{"compound": "Al4NP2As", "space_group": "No. 25", "system": "neutral phosphorus vacancy defect (site 1 of 2), 32-atom supercell, referenced to the pure elements", "method": "PET-OMat-S (machine-learned potential)", "formation energy E_f [eV]": 3.27}
{"compound": "SrScCuTe3", "space_group": "P21/m", "system": "(010) surface, 6.3 Å film", "method": "HSEsol", "computed Eg^dir [eV]": 1.256}
{"compound": "Mg3ZrAu2", "space_group": "Pmc21", "system": "neutral Zr-on-Mg antisite (next to 5 Au, 4 Mg and 4 Zr), 24-atom cell", "method": "HISS", "average DOS within approximately ±0.4 eV of the Fermi level [states/eV per atom]": 0.435}
{"compound": "VRh8", "space_group": "I4/mmm", "system": "(100) surface, 8.0 Å film", "method": "PET-OMAD-S (machine-learned potential)", "surface energy [J/m2]": 2.68}